Calculated properties

melt-quenched amorphous InGaZnO$_4$ (quench rate 3 K/ps), Ga atom (bonded to 4 O; 2.90 Å from the defect) at interstitial H (charge -1; as a hydroxyl; nearest metals Ga at 2.4 Å, In at 2.6 Å, Ga at 2.7 Å, Ga at 2.9 Å and Zn at 3.1 Å) by HSE06 on r²SCAN geometries (remark: such values missed their lab check; a learned potential made the glass; metals trap two of the electrons, and in HSE06 such forms are almost never as stable as charge +1) → quadrupole coupling C_Q of ⁷¹Ga -17.7 MHz
hafnon (hafnium orthosilicate), $\mathrm{Vac_{O}}$, Q = -1, S = 1/2, point group ~Cs by HSE (remark: this charge is never the stable one) → net spin on all the Hf atoms 0.63 electrons, net spin on all the O atoms 0.26 electrons, net spin on all the Si atoms 0.11 electrons
gas-phase abstraction Ru(cymene)(tmm) + CH3 → Ru(cyclo[C(C(CH3)2)CHCHC(CH3)CHCH])(tmm) + CH4, cymene: p-cymene, tmm: trimethylenemethane by ωB97X-D3(BJ) → activation entropy at 298 K and 1 bar (from separated reactants, doublet path) -141.5 J/(mol K), zero-point contribution to the activation enthalpy (from separated reactants, doublet path) -3.4 kJ/mol
Si(100)-2×1 with the dangling bond of every dimer atom saturated by one F, etch step (*Si)2(*SiF)SiF + NH3(g) → (*Si)2(*SiF)Si(NH2) + HF(g) (NH3 replacing F), periodic slab with a lateral area of 1.18 nm² by r²SCAN+rVV10 → zero-point correction to the activation barrier (from the adsorbed state) 0.01 eV, zero-point correction to the transition-state energy (relative to the separated reactants) 0.09 eV, zero-point correction to the adsorption energy before reaction 0.08 eV, zero-point correction to the reaction energy (from the separated reactants to the separated products) -0.06 eV
adsorbed AlH$_2$(Me-amd) on nickel (111), Me-amd: N,N'-dimethylacetamidinate by rev-vdW-DF2 (remark: this method missed its lab check; some starts fell apart, so it may be short-lived) → adsorption energy (negative if bound) -2.13 eV, formation energy (against Al(s), CH4(g), NH3(g) and H2(g)) 1.98 eV
zinc-blende gallium(III) arsenide, $\mathrm{C_{Ga}}$, charge +1, defect conc. 1E20 cm-3, w/o free-carrier scattering by r²SCAN + T-matrix and Boltzmann transport (remark: this method missed its lab check on dopants that give free carriers) → mean phonon-defect scattering rate from the mass change alone (0.5 THz) 0.0073 ns⁻¹, mean phonon-defect scattering rate from the mass change alone (1 THz) 0.13 ns⁻¹, mean phonon-defect scattering rate from the mass change alone (1.5 THz) 0.79 ns⁻¹, mean phonon-defect scattering rate from the mass change alone (2 THz) 4.4 ns⁻¹, mean phonon-defect scattering rate from the mass change alone (3 THz) 35 ns⁻¹, mean phonon-defect scattering rate from the mass change alone (4 THz) 10 ns⁻¹
m-hafnium dioxide, $\mathrm{C_{O}}$, charge +1, spin 1/2, on the O site with 3 Hf at a mean 2.08 Å, about C1 symmetry, nucleus: O with 3 Hf at 2.04 to 2.10 Å, 2.76 Å from the atom with the most spin by HSE (remark: the sign means little, as η is near 1) → quadrupole coupling eQVzz/h of ¹⁷O -0.88 MHz, field-gradient asymmetry η 0.90
gaseous Mo(CO)4(SMe2), name: tetracarbonyl(dimethyl sulfide)molybdenum by ωB97X-D3(BJ) → shortest Mo-C distance (center to ligand) 1.919 Å, longest Mo-C distance (center to ligand) 2.042 Å, Mo-S distance 2.494 Å, smallest C-Mo-C angle 87 degrees, largest C-Mo-C angle 174 degrees, smallest C-Mo-S angle 92 degrees
amorphous In-Zn oxide (In:Zn = 5:1), O atom (bonded to 3 In and 1 Zn at 2.14 to 2.22 Å), defect-free, quenched sample 2 by HSE06 on r²SCAN geometries (remark: such values missed their lab check; a learned potential made the glass) → quadrupole coupling C_Q of ¹⁷O 1.97 MHz
copper phosphide (CuP$_{10}$) in P$\bar{1}$ by rev-vdW-DF2 → highest phonon frequency, without LO-TO splitting 466 cm-1, zero-point energy 0.052 eV/atom, vibrational entropy at 298 K per mole of formula units 260.0 J/(mol K)
isolated TiO$_2$(112) slab of 6 cation layers cleaved from bulk anatase (I41/amd), 1 O per face in a 29 Å² surface unit cell, each replaced with 2 F by r²SCAN on r²SCAN+rVV10 geometries (remark: not checked against measurements; these methods wrongly put other TiO2 phases below rutile) → energy relative to the bulk rutile (P42/mnm) phase and free HF and H2O at 0 K -18.4 meV per cation, energy of the crystal that it was cut from relative to the bulk rutile (P42/mnm) phase -42.5 meV per cation
gaseous AsMe3, name: trimethylarsine by ωB97M-V//ωB97X-D3(BJ) → As 4p share of the orbital emptied by vertical ionization 61 %, C 2p share of the orbital emptied by vertical ionization 14 %, As 4s share of the orbital emptied by vertical ionization 14 %, H 1s share of the orbital emptied by vertical ionization 10 %, root-mean-square radius of the orbital emptied by vertical ionization 1.7 Å